First-principles data

formula & case & method & remark & stable charge state in the p-type limit (E$_F$ at the top of the 4H-SiC valence band) [e] & equilibrium charge state at E$_F$ = E$_C$ in 4H-SiC [e] \\
\hline
C dangling bond (backed by three C, a C on a Si site of the top layer) with P in place of the C near the interface of SiO2 on the polar faces of 4H-SiC (model 4) & 1.1 Å into the 4H-SiC from interface 1, the Si face, (0001), of 4H-SiC against SiO2 & DFT-HSE06 & one site in one model; shallow levels aren't counted & 1 & 0.00 \\